Calculated properties

| Compound | System | Method | Remark | Result |
|---|---|---|---|---|
| B atom occupying an W site in amorphous W39Si23N38 | site-averaged | r2SCAN | not checked against measurements; a learned potential made the glass; sites were chosen for an easy hop of the host's atom | activation barrier for a jump into an adjacent vacant W site 1.20 eV |
| clean (0001) surface of cobalt | surface Co atom (bonded to 9 Co, and to O and Cl of the adsorbate; 0.2 Å above the adsorbate-free surface's top heavy atom) beside intact adsorbed MoOCl4, 1.19 nm⁻² coverage | PBEsol ΔSCF on r²SCAN+rVV10 geometries | its lab check passed, but had no case like this; its calibration, in a metal, may not carry over; at best metastable, as a reacted form is lower; about the mean of a spin-split line | Co 2p3/2 core-level binding energy relative to EF (calibrated against one experimental peak) 778.17 eV |
| a single Ta adatom on Ru(0001) under 1.5% of biaxial tension | - | r²SCAN+rVV10 | - | closest Ru separation at the diffusion saddle point (lowest-barrier hop) 2.31 Å; saddle-point height over the outermost atom of the clean surface, lowest-energy hopping path 1.74 Å; Bader charge at the saddle point for the most favorable hop 0.85 e; magnitude of the adatom's Hirshfeld spin moment at the transition state of the lowest-barrier hop 0.00 μ_B |
| reaction Sc(MeCp)3(g) + 3 SiH2I2(g) → ScSi(s) + 3 cyclo[C(CH2)CHCHCHCH](g) + 2 SiHI3(g) + 7/2 H2(g) | - | CCSD(T) with measured sublimation enthalpies and rev-vdW-DF2's formation energy of the solid | - | reaction enthalpy at 298 K 5.25 eV |
| Al(CH2CHCH2)(N(CH3)2)2 adsorbed on Al-terminated Ni2Al3(10-11) | - | optB88-vdW//rev-vdW-DF2 | the same calculation in rev-vdW-DF2 missed its lab check on binding energies | harmonic free energy of adsorption at 10 Pa and 200 °C -1.72 eV; harmonic free energy of adsorption at 10 Pa and 300 °C -1.35 eV; harmonic free energy of adsorption at 10 Pa and 400 °C -0.99 eV |
| dissociation step *CHCHCHCHCHCO → *CHCHCHCHCH + *CO on the (100) facet of Rh | - | harmonic transition-state theory on optB88-vdW//rev-vdW-DF2 | the same calculation in rev-vdW-DF2 missed its lab check on barriers | base-10 logarithm of the forward reaction rate constant in s⁻¹ at 200 °C 7.0; base-10 logarithm of the forward reaction rate constant in s⁻¹ at 300 °C 8.2; base-10 logarithm of the forward reaction rate constant in s⁻¹ at 400 °C 9.0; log10 of the site-normalized backward rate constant in s⁻¹ at unit coverages, 300 °C 2.5 |
| amorphous In-Ga-Zn-O (In:Ga:Zn = 1:1:4) | Zn atom (bonded to 4 O; 3.44 Å from the defect) at an O vacancy with one H 3.8 Å away (charge -1; as H on metal; the missing O was bonded to 1 In, 1 Ga and 2 Zn; the metals nearest to the vacant site are Zn at 1.6 Å, In at 1.6 Å, Zn at 2.1 Å, Zn at 2.4 Å and Ga at 2.9 Å) | r2SCAN | not checked against measurements; a learned potential made the glass; it may ionize in a larger cell; metals trap two of the electrons, and in HSE06 such forms are almost never as stable as charge +1; without the cell's charged background, about 0.2 eV higher per unit of positive charge; with the core hole its sign may differ | Zn 1s binding energy shift in the initial-state approximation, relative to the Zn mean in the pristine film 0.31 eV; initial-state Zn 1s core-level shift (CLS) from the same atom's binding energy in the pristine structure 0.20 eV |
| amorphous gallium zinc oxide with an atomic Ga:Zn ratio of 2:1 | H atom (neighbours Ga at 1.72 Å (which has 4 O), Zn at 1.73 Å (3 O); nearest O at 2.58 and 2.60 Å; H at 2.18 Å) at an O vacancy holding two H (charge 0; as two H on metals; the missing O was bonded to 2 Ga and 1 Zn; nearest metals Ga at 1.7 Å, Zn at 1.8 Å, Ga at 2.1 Å, Ga at 3.0 Å and Ga at 3.3 Å) | HSE06 on r²SCAN geometries | such values missed their lab check, which had only other elements; a learned potential made the glass | C_Q (e²qQ/h) of ²H 0.055 MHz; EFG asymmetry parameter η 0.38 |
| theta-aluminum oxide | pair made of a substitutional Mg impurity at the Al site and a substitutional F impurity at the O site, global-minimum configuration found for each charge state | HSE06 | not checked against measurements | charge-state +1 relaxation volume, Fermi level pinned to the valence band edge 7.0 Å3; relaxation volume in charge state +1 with the Fermi level at the conduction band minimum 14.2 Å3 |
| pristine (0001) facet of β-phase Si3N4 | F atom (bonded to Si of the surface) of reacted hexafluorobutadiene (split into C2F3 (on N and Si), C2F2 (on N and Si) and F (on Si)), 0.67 nm⁻² coverage | HSE06 ΔSCF on r²SCAN+rVV10 geometries | not checked against measurements; the surface is metastable, as it has a lower form; other products may be lower | F 1s core-electron binding-energy shift relative to molecular C4F6 in the gas phase, F bound to C at 1.31 Å -3.41 eV |
| 4H-silicon carbide | pair made of a substitutional P impurity at the C site and a substitutional Be impurity at the Si site, 4H polytype, charge 0, spin 1/2, on the hexagonal site of Si and the quasi-cubic site of C, about C1 symmetry, nucleus: Be with 3 C at 1.81 to 1.85 Å and 1 P at 2.12 Å, part of the defect, 2.12 Å from the atom with the most spin | DD-PBE0 on HSE06 geometries | - | isotropic hyperfine coupling constant for ⁹Be -6.15 MHz; ⁹Be dipolar HFC constant A_dip (A∥ = A_iso + 2A_dip) -0.92 MHz; ⁹Be quadrupole coupling constant 1.34 MHz; spin-up minus spin-down electron count in the atom's Voronoi cell 0.058 electrons |
| baddeleyite (zirconium dioxide) | pair made of a substitutional Y impurity at the Zr site and a substitutional Cl impurity at the O site, charge -1, spin 1/2, on the O site with 3 Zr at a mean 2.09 Å, about C1 symmetry, nucleus: O with 4 Zr at 2.12 to 2.34 Å, 2.12 Å from the atom with the most spin | r²SCAN on HSE06 geometries | - | ¹⁷O nuclear quadrupole coupling e²Qq/h 0.17 MHz; spin-up minus spin-down electron count in the atom's Voronoi cell 0.066 electrons |